Task: estimate the a mean-field microkinetic model on r2SCAN+rVV10//rev-vdW-DF2 (worse than guessing on published processes) result for thermal ALD of Rh on Rh(111) from Rh(acac)(CO)2, then AlH3(N(CH3)3) (doses: 10 Pa for 2 s then 100 Pa for 10 s, with 5 s purges, acac: acetylacetonate) (remark: this model missed its lab check; the model has no sink for the precursor's carbon, so any that stays limits growth; saturation is unsure, as dense layers rebuild the surface; the slab's lower magnetic state isn't used; the cycles deposit an excess of the co-reactant's metal, with solid RhAl favoured; the co-reactant alone keeps depositing its own metal).
Answer: net areal density of Rh atoms added per cycle at 200 °C 0.0058 atoms/nm²

Q: What does a mean-field microkinetic model on rev-vdW-DF2 (worse than guessing on published processes) give for RhSi thermal ALD with sequential RhF6 and Si3H8 pulses on Si-terminated RhSi(011) (MnP-type cell with b < a < c) (doses: 10 Pa for 2 s then 100 Pa for 10 s, with 5 s purges) (remark: this model missed its lab check; some by-products' volatility is assumed; saturation is unsure, as dense layers rebuild the surface; self-limited growth; the amount may depend on the film's assumed reach)?
A: The net areal density of Rh atoms added per cycle at 200 °C is 11 atoms/nm², the net areal density of Si atoms added per cycle at 200 °C is 14 atoms/nm², the net areal density of Rh atoms added per cycle at 300 °C is 11 atoms/nm², the net areal density of Si atoms added per cycle at 300 °C is 15 atoms/nm², the net areal density of Rh atoms added per cycle at 400 °C is 11 atoms/nm² and the net areal density of Si atoms added per cycle at 400 °C is 15 atoms/nm².